* gaseous MoO2Cl2, name: dichlorodioxomolybdenum: ωB97M-V without VV10//ωB97X-D3(BJ) electric dipole moment 1.06 D